## Ag₃AuLa (Imm2, orthorhombic)
r2SCAN meta-GGA results
remark: doubtful: the cell and its end members may not have kept one structure
mixing enthalpy with respect to I4/mmm LaAu₄ and I4/mmm LaAg₄: -27.22 meV atom⁻¹